When Ta(CO)3/TaSi2(10-12) (Si-terminated) is calculated with r2SCAN+rVV10//rev-vdW-DF2 (remark: the same calculation in rev-vdW-DF2 missed its lab check), the ΔE_form (ref. Ta(s), CH4(g), H2O(g), H2(g)) is 4.83 eV.
We ran optB88-vdW//rev-vdW-DF2 on the Mo(HF)(NH)F5 adsorbate on the mixed molybdenum/nitrogen termination of beta-Mo2N(001) (remark: the same calculation in rev-vdW-DF2 missed its lab check; a bond is so stretched that an adsorbate may be little more than its pieces; some starts fell apart, so it may be short-lived) and found that its ΔE_form (ref. Mo(s), HF(g), NH3(g), H2(g)) is -5.86 eV.
When N on O's site in amorphous Ga2O3 (at an O site originally bonded to Ga at 1.81 Å, Ga at 1.89 Å, Ga at 1.90 Å, Fermi level at the conduction band minimum, against ½N2 and ½O2) is calculated with HISS (remark: a learned potential made the glass; not checked against measurements, and a related check on crystals missed; a single hole may be bound too weakly; one site in one model), the energy required to form the defect in charge state 0 is 4.79 eV.
When fluorine interstitial (F_i) in a-In-Ga-Zn-O with In:Ga:Zn = 4:1:1 (at a site where it rests at charge -1 as a fluoride ion, with F bonded to In at 2.13 Å, In at 2.17 Å, Fermi level at the conduction band minimum, against ½F2) is calculated with r2SCAN (remark: a learned potential made the glass; not checked against measurements; one site in one model; includes a lasting rearrangement of the glass), the energy required to form the defect in charge state -1 is -3.07 eV.
When a near-interface oxygen vacancy in the Al2O3/As-terminated In0.5Ga0.5As(001) stack (3.6 Å into the amorphous Al2O3 from interface 1, the upper As-terminated (001) face of In0.5Ga0.5As against Al2O3, at a site bonded to 3 Al, Fermi level at the VBM of In0.5Ga0.5As, against O2 molecules) is calculated with HSE06 (remark: one site in one model; not checked against measurements), the formation energy of the 0 charge state is 6.59 eV.
When the CH2CHO adsorbate on Ir(111) is calculated with optB88-vdW//rev-vdW-DF2 (remark: the same calculation in rev-vdW-DF2 missed its lab check), the formation energy E_f with respect to gaseous CH4, H2O and H2 is 1.89 eV.
When B2 adsorption on Ru/Si-terminated CsCl-type RuSi(110) is calculated with r2SCAN+rVV10//rev-vdW-DF2 (remark: the same calculation in rev-vdW-DF2 missed its lab check), the formation energy relative to BH3(g) and H2(g) is -0.87 eV.
We ran HSE06 on F on O's site in amorphous InGaZnO4 (at an O site originally bonded to Ga at 1.83 Å, In at 2.11 Å, In at 2.18 Å, In at 2.27 Å, Fermi level at the conduction band minimum, against ½F2 and ½O2) (remark: a learned potential made the glass; not checked against measurements; one site in one model) and found that its energy required to form the defect in charge state +1 is -0.62 eV.
We ran rev-vdW-DF2 on Ta((CH3)3CN)(N(CH3)2)2N adsorbed on N-terminated ε-TaN(10-11) (remark: this method missed its lab check) and found that its ΔE_form (ref. Ta(s), CH4(g), NH3(g), H2(g)) is 1.25 eV.
We ran HISS on an interstitial O2 molecule in amorphous In-Ga-Zn oxide (In:Ga:Zn = 3:2:1) (at a site beside a void where it rests at charge 0 as a triplet O2 molecule, with O bonded to no metal, and O bonded to In at 2.39 Å, Fermi level at the conduction band minimum, against O2 gas) (remark: a learned potential made the glass; not checked against measurements, and a related check on crystals missed; without dispersion; one site in one model) and found that its energy required to form the defect in charge state 0 is 1.67 eV, its energy required to form the defect in charge state -1 is 0.10 eV and its energy required to form the defect in charge state -2 is -1.09 eV.
When the Al(CH3)2 adsorbate on W(110) is calculated with rev-vdW-DF2 (remark: this method missed its lab check; some starts fell apart, so it may be short-lived), the formation energy relative to Al(s), CH4(g) and H2(g) is -0.28 eV.
When CH2CCHC adsorbed on Ru(10-11) is calculated with RPBE//rev-vdW-DF2 (remark: the same calculation in rev-vdW-DF2 missed its lab check), the formation energy relative to CH4(g) and H2(g) is 4.45 eV.
When one added water molecule (whole or as two hydroxyls) in amorphous In-Ga-Zn oxide (In:Ga:Zn = 2:1:2) (at a site beside a void where it rests at charge 0 as two hydroxyls, with O bonded to In at 2.10 Å, In at 2.12 Å, and O bonded to Zn at 2.06 Å, Zn at 2.16 Å, In at 2.32 Å, Fermi level at the conduction band minimum, against water vapour) is calculated with HSE06 (remark: a learned potential made the glass; not checked against measurements, and a related check on crystals missed; without dispersion; one site in one model; includes a lasting rearrangement of the glass), the energy required to form the defect in charge state 0 is -1.16 eV.
When C adatom on the Si-terminated (111) surface of NiSi2 is calculated with optB88-vdW//rev-vdW-DF2 (remark: the same calculation in rev-vdW-DF2 missed its lab check), the formation energy relative to CH4(g) and H2(g) is 3.05 eV.
When the Si-terminated MoSi2(10-11) slab (hexagonal bulk structure) with SiICH3 adsorbed is calculated with RPBE//rev-vdW-DF2 (remark: the same calculation in rev-vdW-DF2 missed its lab check), the formation energy ΔEf with respect to gaseous CH4, SiH4, HI and H2 is -0.65 eV.
We ran r2SCAN+rVV10//rev-vdW-DF2 on CoCp adsorbed on Si-terminated CoSi2(111) precovered with 16.1 Si per nm² (1.12 nm² cell) (remark: the same calculation in rev-vdW-DF2 missed its lab check on clean surfaces) and found that its formation energy relative to Co(s), CH4(g) and H2(g) is 5.08 eV and its adsorption energy difference from the bare surface (positive if weaker) is 0.38 eV.